Calculations on Al-doped, O-deficient tetragonal ZrO₂ (P42/nmc) with Al on 6.25% of cation sites and compensating vacancies on 1.56% of O sites (relaxed lattice parameters and positions (zero stress), one Zr₃₀Al₂O₆₃ SQS, no configurational averaging) with r2SCAN+rVV10 (remark: not checked against measurements) yield a calculated band gap (counting any defect levels) of 4.29 eV.
Calculations on the Si-terminated fluorite CoSi₂(111) homojunction at an interfacial N coverage of 8.2 atoms nm⁻² (bottom-up stacking order, aligned close-packed rows, the two electrodes twinned with respect to each other) with DFT (r2SCAN) (remark: this method missed its lab check; an idealized interface; a lower structure may exist) yield a work of separation (at the weakest cut) of 2.12 J/m².
With HSE06+rVV10 on r2SCAN+rVV10 geometries, we obtain for one Bi atom on free-standing graphene with a divacancy whose 4 rim atoms are replaced by O (remark: not checked against measurements; assumes that the spin changes freely) a barrier to pass through the sheet from where it lands of 2.33 eV.
Calculations on a Hf atom (bonded to 4 N, and to O of the surface) of intact adsorbed Hf(NEtMe)4 on SiO₂ (amorphous, dried, strained and exposed Si, free OH: 1.4/nm²) (θ = 0.69 nm⁻²) with PBEsol ΔSCF on r2SCAN+rVV10 geometries (remark: not checked against measurements; one small patch, and a learned potential made the glass; the surface is metastable, as it has a lower form; at best metastable, as a reacted form is lower; less sure for a transition metal in a compound) yield a core-level Hf 4f7/2 binding-energy shift (relative to Hf bonded to 4 N in gaseous Hf(NEtMe)4) of 1.36 eV.
With harmonic transition-state theory on r2SCAN+rVV10//rev-vdW-DF2, we obtain for the reaction acac* + HI* → Hacac* + I* on Co(0001) (Hacac: acetylacetone (enol), acac: acetylacetonate) (remark: the same calculation in rev-vdW-DF2 missed its lab check on barriers; no saddle, as the path falls straight to the products) a log10 of the forward rate constant in s⁻¹ (200 °C, per site at unit coverages) of 9.6, a log10 of the forward rate constant in s⁻¹ (300 °C, per site at unit coverages) of 10.1, a log10 of the forward rate constant in s⁻¹ (400 °C, per site at unit coverages) of 10.4 and a log10 of the backward rate constant in s⁻¹ (300 °C, per site at unit coverages) of 0.2.
With r2SCAN on HSE06 geometries, we obtain for P on Si's site next to P on Si's site in β-Si3N4 [P63/m] (charge +1, spin 1/2, about C1 symmetry, nucleus: Si with 4 N at 1.72 to 1.76 Å, 3.02 Å from the atom with the most spin) (remark: this charge is never the stable one; the isotropic part lacks core polarization) an isotropic ²⁹Si hyperfine coupling a of -24.4 MHz and an axial ²⁹Si hyperfine coupling b (A∥ = a + 2b) of -1.49 MHz.
Calculations on Ge(100)-p(2×2) + 6.3 HBr/nm², adsorbed on the bare buckled-dimer surface (surface area of 1.28 nm² per cell) with RPBE//r2SCAN+rVV10 (remark: a rebuilt layer, which a real surface needn't reach; r2SCAN+rVV10 missed its lab check on level shifts) yield a shift of the vacuum level from the unmodified surface (against the potential deep in the slab) of 0.95 eV.
With rev-vdW-DF2//r2SCAN+rVV10, we obtain for HfCl4 adsorbed on a full inhibitor layer of acetylacetone (enol) (bound by Hacac → C5H7O2* + ½ H2; 2.7 per nm²), less one molecule per cell, on W (110), bare (A = 1.48 nm² per cell) (remark: not checked against measurements) a molecular adsorption energy (negative if bound) of -2.57 eV.
With r2SCAN+rVV10, we obtain for initially clean RuAl(110) after adsorption of 12.0 O atoms per nm² (surface area of 1.00 nm² per cell) (remark: a rebuilt layer, which a real surface needn't reach; from a provisional projection; r2SCAN+rVV10's magnetism here may be an artefact; this coverage is unstable against its neighbours, or a lower structure was missed) a mean O-Al ICOHP (added O bonded to 2 Al and 1 Ru) of -6.79 eV, a mean O-Al bond order ICOBI (added O bonded to 2 Al and 1 Ru) of 0.67, a mean O-Ru ICOHP (added O bonded to 2 Al and 1 Ru) of -1.57 eV and a mean O-Ru bond order ICOBI (added O bonded to 2 Al and 1 Ru) of 0.25.
Calculations on N_O in alpha-aluminium oxide [#167] (charge 0, spin 1/2, about C2 symmetry, nucleus: Al with 6 O at 1.85 to 2.02 Å, 4.69 Å from the atom with the most spin, mean of 2 alike) with hybrid DFT (HSE06) yield a quadrupole coupling eQVzz/h of ²⁷Al of 2.64 MHz, a field-gradient asymmetry η of 0.35, a net spin on the atom (in its Voronoi cell) of 0.003 electrons, a net p spin on the atom (in its PAW sphere) of 0.001 electrons and a net d spin on the atom (in its PAW sphere) of 0.001 electrons.
Calculations on a free-standing (001) film of 10 cation layers cut from rutile (P42/mnm) TiO2 (2×2 cell, with 4 × (O replaced by NH) on each face per 84 Å² cell) with r2SCAN+rVV10 (remark: not checked against measurements) yield a surface stress along the cell's 9.17 Å edge (positive if tensile) of 1.19 N/m, a surface stress perpendicular to the cell's 9.17 Å edge (positive if tensile) of 1.25 N/m and a magnitude of the shear surface stress along the cell's 9.17 Å edge of 0.20 N/m.
With DFT (r2SCAN), we obtain for vacancy-assisted diffusion of substitutional vanadium on Au sites in gold (Au) [#225] (path: the lowest for long-range travel) (remark: a doubtful electronic state) a migration barrier of 0.91 eV.
With r2SCAN+rVV10, we obtain for a single Ru adatom on bare AlN(10-10) (remark: this method missed its lab check on barriers; functionals disagree on its spin) a hopping diffusion barrier in the second easiest direction of 1.085 eV.
Calculations on In-doped wurtzite GaN with In on 16.7% of cation sites (stress-free, one Ga₄₀In₈N₄₈ SQS, homogeneous ferroelectric reversal along the path through the layered-hexagonal nonpolar reference) with r2SCAN+rVV10 (remark: this method missed its lab check; real films switch at far lower fields) yield an intrinsic coercive field from the path's steepest slope (forward) of 38.1 MV/cm and an intrinsic coercive field from the path's steepest slope (backward) of 38.0 MV/cm.
Calculations on wurtzite GaN ((0001) film at +3% biaxial strain) with r2SCAN+rVV10 (remark: not checked against measurements) yield a longitudinal sound speed along c at open circuit of 7.78 km/s.
With r2SCAN-D4//ωB97X-D3(BJ), we obtain for the gas-phase dissociative electron attachment e⁻ + GeMe3(NSi2H6) → GeMe2(NSi2H6)⁻ + CH3 (remark: not checked against measurements) a thermochemical threshold energy at 0 K of 1.28 eV.